Computed values

With rev-vdW-DF2, we obtain for a neutral Se vacancy (site 2 of 7) in Sn2Mo2SSe7 in P3m1 (36-atom cell) a DOS near E$_{F}$ (about ±0.4 eV) of 0.511 states/eV per atom.

With r2SCAN+rVV10, we obtain for Pd$_{2}$As in P31m a DOS near E$_{F}$ (about ±0.4 eV) of 0.502 states/eV per atom.

With DFT (r2SCAN), we obtain for a neutral Hf vacancy ($\mathrm{V_{Hf}}$) in HfTi$_{2}$CN$_{2}$ in Imm2 (supercell size: 30 atoms) a DOS near E$_{F}$ (about ±0.4 eV) of 0.270 states/eV per atom.

With DFT-PBEsol, we obtain for Mn substituting for Ni (next to 4 Ge, 4 Pd and 2 Si) in Pd2Ni2SiGe3 in Pm (under +3% of biaxial strain in the (001) plane (on the ordered crystal's own axes), 12.5% Mn) a DOS near E$_{F}$ (about ±0.4 eV) of 0.343 states/eV per atom, a spin polarization P close to the Fermi level of -10.09 %, a total spin moment per cell of 1.688 μB and a maximum local spin moment of 1.889 μB.

With DFT (r2SCAN), we obtain for Si$_{3}$CGe$_{2}$ in P3m1 (+2.25% biaxial strain in the (0001) plane, indexed on the ordered cell) a DOS near E$_{F}$ (about ±0.4 eV) of 0.093 states/eV per atom.

Calculations on Au substituting for Hg in HgTl2C2 in P-3m1 (14.3% Au) with DFT (LDA) yield a DOS near E$_{F}$ (about ±0.4 eV) of 0.473 states/eV per atom.

With DFT-PBEsol, we obtain for ordered Sn$_{0.5}$Ge$_{0.25}$Si$_{0.25}$ in R3m a DOS near E$_{F}$ (about ±0.4 eV) of 0.054 states/eV per atom.

With DFT-PBE, we obtain for Sc$_{3}$B$_{5}$As$_{8}$ in Pm a DOS near E$_{F}$ (about ±0.4 eV) of 0.274 states/eV per atom.

With DFT (r2SCAN), we obtain for Ti substituting for Ta in TaNbC2 in P4/mmm (25% Ti) a DOS near E$_{F}$ (about ±0.4 eV) of 0.329 states/eV per atom.

Calculations on Ni$_{4}$MgCa in F-43m with DFT-PBEsol yield a DOS near E$_{F}$ (about ±0.4 eV) of 0.903 states/eV per atom.

Calculations on a neutral Al vacancy (site 2 of 6) in Ta2NbWAl12 in Pmmm (32-atom cell) with DFT-PBEsol yield a DOS near E$_{F}$ (about ±0.4 eV) of 0.251 states/eV per atom.

Calculations on a neutral Se vacancy in PdSbSe in P213 (24-atom cell) with DFT-PBEsol yield a DOS near E$_{F}$ (about ±0.4 eV) of 0.417 states/eV per atom.

With DFT (LDA), we obtain for WMo2SnTe8 in Pm a DOS near E$_{F}$ (about ±0.4 eV) of 0.491 states/eV per atom.

With DFT-PBEsol, we obtain for substitutional P on the O site ($\mathrm{P_{O}}$) (next to 2 Ru and 1 W) in RuWO$_{4}$ in P-42$_{1}$m (site fraction 1/16) a DOS near E$_{F}$ (about ±0.4 eV) of 0.278 states/eV per atom.

Calculations on VZrCN in P3m1 with DFT-PBEsol yield a DOS near E$_{F}$ (about ±0.4 eV) of 0.676 states/eV per atom, a spin polarization P close to the Fermi level of -1.59 % and a maximum local spin moment of 0.334 μB.

With WC, we obtain for substitutional In ($\mathrm{In_{Au}}$) in Au (In doping level: 3.7%) (remark: doubtful: the k-mesh, or the interpolation on it, may be too coarse) a DOS near E$_{F}$ (about ±0.4 eV) of 0.315 states/eV per atom.